{"formula": "hexagonal tungsten disulphide", "sg": "P6₃/mmc", "case": "+3% (0001) biaxial strain", "xc": "r2SCAN+D3(BJ)-ATM", "elastic strain energy [meV per atom]": 29.83, "mean in-plane normal stress in the tension-positive convention [GPa]": 8.356}
{"formula": "α-cristobalite-like CO2", "sg": "P41212", "case": "+1% uniaxial strain along [001]", "xc": "PET-OMAD-S+D3(BJ) (machine-learned potential)", "elastic strain energy [meV per atom]": 0.451, "uniaxial stress σ (positive in tension) [GPa]": 1.933}
{"formula": "cubic GaMn₃", "sg": "Pm3̄n", "case": "uniaxial strain ∥ [111]: +1%, transverse dimensions constant", "xc": "DFT (r2SCAN)", "remark": "doubtful", "elastic strain energy [meV per atom]": 0.690, "uniaxial stress σ (positive in tension) [GPa]": 1.610}
{"formula": "Li2FeP2S6", "sg": "P312", "case": "+1.5% biaxial strain in the (0001) plane", "xc": "MACE-MPA-0 (machine-learned potential)", "elastic strain energy [meV per atom]": 2.696, "mean in-plane normal stress in the tension-positive convention [GPa]": 1.458}
{"formula": "tetragonal ordered Ga₀.₅Al₀.₅P", "sg": "P4̄m2", "case": "-1% (001) biaxial strain", "xc": "DFT (LDA)", "elastic strain energy [meV per atom]": 1.751, "mean in-plane normal stress in the tension-positive convention [GPa]": -1.425}
{"formula": "orthorhombic TiZrSn₂O₆", "sg": "Pmm2", "case": "uniaxial strain ε = -3% along [010]", "xc": "DFT (r2SCAN)", "elastic strain energy [meV per atom]": 5.141, "uniaxial stress σ (positive in tension) [GPa]": -3.902}
{"formula": "51R-SiC", "sg": "R3m", "case": "+1.5% uniaxial strain along [0001], other dimensions held", "xc": "MACE-MPA-0 (machine-learned potential)", "elastic strain energy [meV per atom]": 3.882, "uniaxial stress σ (positive in tension) [GPa]": 7.734}
{"formula": "CdSnO3", "sg": "C2/m", "case": "-3% biaxial strain in the (010) plane, other dimensions held", "xc": "MACE-MPA-0 (machine-learned potential)", "elastic strain energy [meV per atom]": 19.50, "mean in-plane normal stress in the tension-positive convention [GPa]": -7.493}
{"formula": "tetragonal Al₄Ni₃Co", "sg": "P4/mmm", "case": "+1.5% equibiaxial strain in (001), other strain components zero", "xc": "EAM (force field)", "elastic strain energy [meV per atom]": 3.711, "mean in-plane normal stress in the tension-positive convention [GPa]": 2.606}
{"formula": "α-germanium monotelluride", "case": "-1.5% (0001) biaxial strain", "xc": "DFT-PBEsol", "elastic strain energy [meV per atom]": 3.982, "mean in-plane normal stress in the tension-positive convention [GPa]": -1.588}
{"formula": "Mg2Cd", "sg": "Cmcm", "case": "+0.8% uniaxial strain along [010]", "xc": "MACE-MPA-0 (machine-learned potential)", "elastic strain energy [meV per atom]": 0.187, "uniaxial stress σ (positive in tension) [GPa]": 0.339}
{"formula": "rhombohedral tribarium tungstate", "sg": "R3̄", "case": "+1.6% equibiaxial strain in (0001), other strain components zero", "xc": "CHGNet 0.3.0 (machine-learned potential)", "elastic strain energy [meV per atom]": 4.532, "mean in-plane normal stress in the tension-positive convention [GPa]": 2.323}
{"formula": "ScAlN2", "sg": "P3m1", "case": "-1.5% biaxial strain in the (0001) plane", "xc": "DFT-PBE", "elastic strain energy [meV per atom]": 4.354, "mean in-plane normal stress in the tension-positive convention [GPa]": -3.724}
{"formula": "orthorhombic ZnNa₂Br₄", "sg": "Pnma", "case": "+0.8% (001) biaxial strain", "xc": "PET-OMat-S (machine-learned potential)", "elastic strain energy [meV per atom]": 0.264, "mean in-plane normal stress in the tension-positive convention [GPa]": 0.162}
{"formula": "tetragonal NbK₃O₈", "sg": "I4̄2m", "case": "+3.6% (100) biaxial strain", "xc": "DFT-PBEsol", "elastic strain energy [meV per atom]": 6.571, "mean in-plane normal stress in the tension-positive convention [GPa]": 2.001}
{"formula": "rhombohedral Nb₃Zr₂C₂N₃", "sg": "R3m", "case": "-2% (112̄0) biaxial strain", "xc": "PET-OMat-S (machine-learned potential)", "elastic strain energy [meV per atom]": 14.17, "mean in-plane normal stress in the tension-positive convention [GPa]": -9.975}
{"formula": "tetragonal Al₃NiRu", "sg": "I4mm", "case": "+2% (110) biaxial strain", "xc": "SevenNet-l3i5 (machine-learned potential)", "elastic strain energy [meV per atom]": 7.283, "mean in-plane normal stress in the tension-positive convention [GPa]": 4.284}
{"formula": "rhombohedral Mo₃C₂P", "sg": "R32", "case": "-1% (0001) biaxial strain", "xc": "PET-OMat-S (machine-learned potential)", "elastic strain energy [meV per atom]": 3.382, "mean in-plane normal stress in the tension-positive convention [GPa]": -4.678}
{"formula": "tetragonal MoZrC₂", "sg": "P4/mmm", "case": "-0.75% (001) biaxial strain", "xc": "PET-OMAD-S (machine-learned potential)", "elastic strain energy [meV per atom]": 2.458, "mean in-plane normal stress in the tension-positive convention [GPa]": -4.718}
{"formula": "zinc-blende ZnS", "sg": "F-43m", "case": "-0.75% uniaxial strain along [111]", "xc": "MS2", "elastic strain energy [meV per atom]": 0.466, "uniaxial stress σ (positive in tension) [GPa]": -0.886}
{"formula": "trigonal Nb₃TaS₄Se₄", "sg": "P3m1", "case": "+3.6% equibiaxial strain in (0001), other strain components zero", "xc": "PBE+D3(BJ)", "elastic strain energy [meV per atom]": 33.14, "mean in-plane normal stress in the tension-positive convention [GPa]": 6.995}
{"formula": "rhombohedral PbSb₂Te₄", "sg": "R3̄m", "case": "+4.5% equibiaxial strain in (0001), other strain components zero", "xc": "rev-vdW-DF2", "elastic strain energy [meV per atom]": 34.32, "mean in-plane normal stress in the tension-positive convention [GPa]": 3.321}
{"formula": "trigonal Ge₇Si₅", "sg": "P3m1", "case": "+1.5% (101̄0) biaxial strain", "xc": "DFT-PBE", "elastic strain energy [meV per atom]": 4.996, "mean in-plane normal stress in the tension-positive convention [GPa]": 2.305}
{"formula": "orthorhombic Ta₂ZrSi₆", "sg": "C222", "case": "-2.4% equibiaxial strain in (010), other strain components zero", "xc": "SevenNet-l3i5 (machine-learned potential)", "elastic strain energy [meV per atom]": 26.41, "mean in-plane normal stress in the tension-positive convention [GPa]": -12.38}
{"formula": "monoclinic SnGeSi₁₀", "sg": "Cm", "case": "-3.6% (010) biaxial strain", "xc": "MACE-MPA-0 (machine-learned potential)", "elastic strain energy [meV per atom]": 28.99, "mean in-plane normal stress in the tension-positive convention [GPa]": -5.899}
{"formula": "ordered SnS₁.₅Se₀.₅", "case": "nanosheet, +6% uniaxial strain along the shortest lattice vector, other dimensions fixed", "xc": "MACE-MPA-0 (machine-learned potential)", "elastic strain energy [meV per atom]": 25.77, "in-plane uniaxial stress (+ tensile, − compressive) [N/m]": 3.129}
{"formula": "rhombohedral cobalt monoxide", "sg": "R3m", "case": "-1% (0001) biaxial strain", "xc": "MACE-MPA-0 (machine-learned potential)", "remark": "doubtful", "elastic strain energy [meV per atom]": 1.996, "mean in-plane normal stress in the tension-positive convention [GPa]": -2.654}
{"formula": "HfSn3S7Se", "sg": "Pm", "case": "+2% uniaxial strain along [100]", "xc": "SevenNet-0+D3(BJ) (machine-learned potential)", "elastic strain energy [meV per atom]": 2.343, "uniaxial stress σ (positive in tension) [GPa]": 1.683}
{"formula": "monoclinic ordered Ga₁.₅Al₀.₅O₃", "sg": "Cm", "case": "+3% equibiaxial strain in (001), other strain components zero", "xc": "GFN1-xTB (tight binding)", "elastic strain energy [meV per atom]": 17.02, "mean in-plane normal stress in the tension-positive convention [GPa]": 7.712}
{"formula": "monoclinic Si₁₁C", "sg": "Pm", "case": "-1% (001) biaxial strain", "xc": "MACE-MPA-0 (machine-learned potential)", "elastic strain energy [meV per atom]": 2.004, "mean in-plane normal stress in the tension-positive convention [GPa]": -1.743}
{"formula": "orthorhombic Al₄Co₂MoW", "sg": "Pmm2", "case": "+1% (001) biaxial strain", "xc": "PET-OMat-S (machine-learned potential)", "remark": "not the ground state", "elastic strain energy [meV per atom]": 1.900, "mean in-plane normal stress in the tension-positive convention [GPa]": 2.183}
{"formula": "CdZnSSe", "sg": "P3m1", "case": "+1.5% biaxial strain in the (0001) plane", "xc": "PET-MAD-S 1.6 (machine-learned potential)", "elastic strain energy [meV per atom]": 3.346, "mean in-plane normal stress in the tension-positive convention [GPa]": 1.478}